Calculated properties

methylated a-SiO2 representing SiOCH, with surface densities of 2.8 nm⁻² for Si-CH3 and 1.4 nm⁻² for OH, reaction O-H* + Ru(PhEt)(Et-chd) → O-Ru(PhEt)(Et-chd·H)* (Ru(PhEt)(Et-chd) = (1-ethyl-1,4-cyclohexadiene)(ethylbenzene)ruthenium) at a full inhibitor layer of bis(dimethylamino)dimethylsilane (bound by SiMe2(NMe2)2 + H* → SiC4H12N* + C2H7N; 0.7 per nm²), 1.45 nm² periodic slab model by optB88-vdW//r2SCAN+rVV10 (remark: not checked against measurements; one patch of a glass that a learned potential made; the slab may have a lower form) -> transition-state energy relative to the separated reactants 0.75 eV, ΔE‡ (from the adsorbed state) 1.73 eV, change in transition-state energy on inhibition, inhibited minus uninhibited, most favourable site on each surface 0.58 eV, reaction energy to the adsorbed products, relative to the separated reactants -0.48 eV
hydroxylated (0001) surface of hexagonal La2O3 with 10.0 OH groups per nm², surface O atom (bonded to 3 La, and to Si of the adsorbate; 0.1 Å below the adsorbate-free surface's top heavy atom) beside the adsorbed product of the step O-H* + SiMe3(NMe2) → O-SiMe3* + HNMe2, surface coverage 0.83 nm⁻² by HSE06 ΔSCF on r2SCAN+rVV10 geometries (remark: its lab check passed, but had no case like this; one of several forms of this termination; the surface is metastable, as it has a lower form; the product may have lower forms; a little less sure, as it converged slowly) -> O 1s XPS binding energy referred to the vacuum level of the surface before adsorption and calibrated to a single measured peak 533.84 eV
process e⁻ + Co(CO)3(NO) → Co(CO)3 + NO⁻ (dissociative attachment, gas phase) by PBE0-D3(BJ)//ωB97X-D3(BJ) (remark: not checked against measurements) -> 0 K thermochemical limit for the reaction 1.63 eV
cyclo[C(CHCH3)CHCHCHCH]* → cyclo[C(CHCH2)CHCHCHCH]* + H* on Al/Co-terminated CoAl(110) by RPBE//rev-vdW-DF2 (remark: not checked against measurements) -> reaction energy E_rxn, non-interacting separate adsorbates -0.26 eV
gaseous BH2Br by PBE0-D3(BJ) -> permanent dipole moment 0.52 D, E(HOMO) -8.20 eV, theoretical E_LUMO − E_HOMO 6.20 eV, ZPE 54.0 kJ mol⁻¹, S°(298 K) 246 J/(mol K)
the gas-phase dissociation SiF4⁺ → SiF3⁺ + F by ωB97M-V//ωB97X-D3(BJ) (remark: not checked against measurements; unsure, as CCSD(T) disagrees) -> 0 K dissociation energy 0.91 eV
Ru [P63/mmc], Rh on Ru's site at the I1 stacking fault on (0001) by r²SCAN -> Q_Bader(Rh), site nearest the fault plane -0.23 e, dNN(Rh), site closest to fault plane 2.678 Å, net atomic charge of Rh from Bader analysis, far from the fault -0.22 e, dNN(Rh) far from the fault 2.648 Å, ΔV_rel at a site remote from the fault plane 0.2 Å^3
a-InGaZnO4 (cooling rate 270 K/ps), O atom (bonded to 1 Ga and 3 Zn; 2.89 Å from the defect) at an O vacancy holding two H (charge +2; as one H on metal and a hydroxyl; the missing O was bonded to 3 Zn; nearest metals Zn at 1.8 Å, Zn at 2.2 Å, Zn at 2.5 Å, Zn at 3.2 Å and In at 3.7 Å) by r²SCAN (remark: such values missed their lab check; a learned potential made the glass; the sign means little, as η is near 1) -> ¹⁷O quadrupole coupling constant (C_Q) -3.56 MHz, quadrupole asymmetry parameter η 0.99